CH₃N(CH₂)CCH₂ surface species on a NiSi₂(111) slab with silicon termination / RPBE//rev-vdW-DF2 (remark: the same calculation in rev-vdW-DF2 missed its lab check) / formation energy (against CH4(g), NH3(g) and H2(g)) 5.69 eV
bixbyite In2O3 in Ia-3, interstitial F next to interstitial H, in its lowest form at each charge / HSE06 (remark: not checked against measurements) / relaxation volume (charge 0) 10.0 Å³ / slope of the formation energy with tensile biaxial strain in the (001) plane (charge 0, minimum over orientations) -130 meV/% / slope of the formation energy with tensile biaxial strain in the (001) plane (charge 0, maximum over orientations) -96 meV/% / slope of the formation energy with tensile strain under uniaxial stress along [110] (charge 0, minimum over orientations) -83 meV/% / slope of the formation energy with tensile strain under uniaxial stress along [110] (charge 0, maximum over orientations) 1 meV/%
amorphous SiO2 with 4.1 OH per nm², carrying the product of Ru(chd)(CO)3 → Ru(chd)(CO)2* + CO, H2 adsorbed, supercell area 1.45 nm², p_gas = 10 Pa / transition-state theory on r²SCAN+rVV10 (remark: not checked against measurements; one patch of a glass that a learned potential made; the precursor's own reaction is doubtful; the slab has a lower form) / log10 of the equilibrium fractional coverage by the intact molecule, ignoring reactions (250 °C) -7.6
thermal ALD of CuAl2 on Al-terminated θ-CuAl2(001) from Cu(acac)2, then AlCl3, then H2, doses: 10 Pa for 2 s then 100 Pa for 10 s then 100 Pa for 10 s, with 5 s purges, acac: acetylacetonate / a mean-field microkinetic model on rev-vdW-DF2 (worse than guessing on published processes) (remark: this model missed its lab check; the precursor already loosens a ligand as it lands; the model has no sink for the precursor's carbon, so any that stays limits growth; saturation is unsure, as dense layers rebuild the surface; no growth of CuAl2; that may be false, as this functional puts deposition too far uphill) / net Al growth per cycle (400 °C) 0.00 atoms/nm² / net Cu growth per cycle (400 °C) 0.00 atoms/nm²
polar dissociation of an isolated MoO₂ClBr molecule to MoO₂Br⁺ and Cl⁻ by electron impact / CCSD(T)//ωB97X-D3(BJ) (remark: not checked against measurements; some of this molecule's thresholds have a large triples correction) / thermochemical threshold energy at 0 K 9.82 eV
interstitial H in amorphous In-Ga-Zn-O with an In:Ga:Zn atomic ratio of 1:4:1, charge: +1, geometry: hydroxyl, O–Ga: 1.93 Å, O–In: 2.30 Å, H to next O: 2.57 Å / r2SCAN (remark: a learned potential made the glass; this method's wavenumbers just missed their lab check) / harmonic O-H stretch wavenumber 3735 cm-1 / O-H bond length 0.967 Å / Bader charge of H 0.57 e
CH₃CCHCCH₂(a) → CH₂CCHCCH₂(a) + H(a) on RhAl(110)-Al/Rh / rev-vdW-DF2 / C-H distance in the transition state (breaking bond) 1.62 Å / magnitude of the transition state's imaginary frequency (rigid slab) 787 cm-1 / net Bader charge on the adsorbate in the transition state -1.58 e / zero-point correction to the forward barrier -0.11 eV
a-InGaZnO₄ (low density, 5.24 g/cc), O atom (bonded to 1 In, 1 Ga and 1 Zn; 3.10 Å from the defect) at interstitial H (charge +1; as a hydroxyl; nearest metals In at 2.6 Å, In at 2.7 Å, Ga at 3.0 Å, Ga at 3.1 Å and Zn at 3.1 Å) / r2SCAN (remark: such values missed their lab check; a learned potential made the glass) / quadrupole coupling C_Q of ¹⁷O 6.16 MHz / field-gradient asymmetry η 0.10
gaseous InMe(Me-amd), name: (N,N'-dimethylacetamidinato)(methyl)indium / binary-encounter-Bethe (BEB) theory on Hartree-Fock orbitals with an ωB97M-V threshold (remark: not checked against measurements) / total electron-impact ionization cross section at 50 eV 19.9 Å² / total electron-impact ionization cross section at 70 eV 21.2 Å² / total electron-impact ionization cross section at 100 eV 20.7 Å² / total electron-impact ionization cross section at 200 eV 16.7 Å² / total electron-impact ionization cross section at 500 eV 9.99 Å² / total electron-impact ionization cross section at 1000 eV 6.12 Å²
gaseous RhCl2(OH)⁻, anion of: dichloro(hydroxo)rhodium / ωB97M-V//ωB97X-D3(BJ) / ground-state spin multiplicity 2
KAg2 in P63/mmc, r2SCAN structure / r²SCAN+SOC / product ρλ of resistivity and mean free path (constant mean free path, along a) 19.5 ×10⁻¹⁶ Ω m² / product ρλ of resistivity and mean free path (constant mean free path, along c) 22.2 ×10⁻¹⁶ Ω m² / product ρλ of resistivity and mean free path (constant mean free path, from the conductivity's mean over directions) 20.3 ×10⁻¹⁶ Ω m²
monoclinic HfO2 in P21/c, W on Hf's site, charge -1, spin 3/2, about C1 symmetry, nucleus: O with 3 Hf at 2.07 to 2.13 Å and 1 W at 2.72 Å, 2.72 Å from the atom with the most spin / HSE06 / isotropic ¹⁷O hyperfine coupling a -14.2 MHz / axial ¹⁷O hyperfine coupling b (A∥ = a + 2b) -1.82 MHz / quadrupole coupling eQVzz/h of ¹⁷O 1.78 MHz / field-gradient asymmetry η 0.39 / net spin on the atom (in its Voronoi cell) 0.061 electrons / net s spin on the atom (in its PAW sphere) 0.005 electrons
gas-phase reaction Sc(OEt)3 → Sc(OEt)2 + OEt / a collision-limit estimate on r²SCAN-D4//PBE0-D3(BJ) (remark: not checked against measurements) / log10 of an upper bound on the high-pressure rate constant in s⁻¹ (200 °C) -31.0 / log10 of an upper bound on the high-pressure rate constant in s⁻¹ (300 °C) -22.3 / log10 of an upper bound on the high-pressure rate constant in s⁻¹ (400 °C) -16.2
fluorinated (0001)-oriented alpha-phase Al₂O₃, fluorine areal density 15.3×10¹⁴ cm⁻², ligand transfer F* + AlCl3 → Cl* + AlFCl2, which hands Cl to a top Al atom (originally bonded to 3 O and 3 F), 1.37 nm² surface cell / ωB97M-V//r²SCAN+rVV10 (remark: not checked against measurements) / adsorption energy before reaction (negative if bound) -0.44 eV / reaction energy (from the separated reactants to the separated products, in the surface's lowest form found) 0.84 eV
single N-for-O substitution in an amorphous oxide with cation composition In:Ga:Zn = 3:2:1, nearest neighbors of the original O atom: Ga (1.87 Å), Zn (2.04 Å), Zn (2.09 Å), In (2.10 Å) / HISS (remark: a learned potential made the glass; not checked against measurements, and a related check on crystals missed; a single hole may be bound too weakly; one site in one model; includes a lasting rearrangement of the glass) / transition level below conduction band (+1/0) 1.63 eV / transition level above valence band (+1/0) 1.82 eV
AlMe3 adsorbed on hydroxylated wurtzite ZnO(0001), with 5.6 bridging OH per nm², coverage 0.92 per nm², reacted: split into AlC2H6 (on O) and CH3 (on Zn), 1 Al-C bond opened / RPBE-D3//r²SCAN+rVV10 (remark: not checked against measurements; the slab has an unscreened polarization field; counts from the monomer, though the vapour can be largely dimers; other products may be lower) / reactive adsorption energy from the gas (negative if exothermic) -3.29 eV
(111)-oriented germanium in which every top surface atom carries one H atom, etch step (*Ge)SiH2F + H(g) → *Ge• + SiH3F(g) (H• breaking the last Si-Ge back bond, from the Si side), 1.25 nm² surface cell / HSE06-D3(BJ)//r²SCAN+rVV10 with a ωB97M-V cluster correction (remark: r2SCAN+rVV10 missed its lab check on barriers; no saddle was found; semilocal DFT tends to lower or remove radicals' barriers; the barrier from the intact adsorbed state is unknown) / overall barrier (largest rise from any state to a later one, desorption included) 0.25 eV
monoclinic Ga₂O₃, O vacancy, threefold (two tetrahedral Ga neighbors) O site, neutral / PBEsol (remark: a lower structure may have been missed; this charge state may not be the stable one) / distance from the vacant site to Ga (the 2 nearest Ga) 1.60 Å / distance from the vacant site to Ga (the 3rd nearest Ga) 2.07 Å
diamond cubic Si in Fd3̄m, no. 227, S_Si–Sn_Si center, total magnetic moment 0 μB for q = +2 and 1 μB for q = +1 / HISS (remark: other motions may carry the capture; such barriers missed their lab check, and real ones can be far lower) / Marcus capture barrier (electron capture at charge +2) 1.99 eV
cubic Rh in Fm3̄m, no. 225, unsupported 0.76-nm-thick nanosheet with (100) faces, made, 4 atomic layers thick, top surface covered by an ordered nitrogen overlayer at 6.9 atoms nm⁻², T = 300 K, current ∥ [011] / PBEsol on rescaled r²SCAN geometries (remark: not checked against measurements; for the clean film: functionals differ widely on its moments) / ratio to the clean film's ballistic conductance (along the same crystal direction) 0.533
Ir in Fm-3m, interstitial F, most stable site, F next to 4 Ir, F taken from F2 gas / RPBE on rescaled r²SCAN geometries (remark: not checked against measurements) / solution energy (without zero-point energy) 4.50 eV / solution energy (with zero-point energy from r2SCAN) 4.56 eV
gaseous PH2(iPr), name: isopropylphosphine / ωB97X-D3(BJ) / Hirshfeld charge on the P atom 0.04 e / Hirshfeld charge on each lone H on the central P -0.01 e / Hirshfeld charge on the isopropyl ligand -0.01 e
isolated Zr atom on a suspended pristine 1H-MoTe₂ monolayer / RPBE on r²SCAN+rVV10 geometries (remark: not checked against measurements; the top is a crossing of two electronic states; assumes that the spin changes freely) / barrier to pass through the sheet from its deepest site 3.38 eV
otherwise clean Si(001)-2×1, with its top three layers of Ge, reaction H* + H* → H2(g) (recombinative desorption) at the two atoms of one dimer (Ge-H and Ge-H), 2.36 nm² cell / r²SCAN+rVV10 (remark: other bonds change too; the surface rearranged as it relaxed) / zero-point correction to the activation barrier -0.11 eV / zero-point correction to the reaction energy (to the separated products) -0.14 eV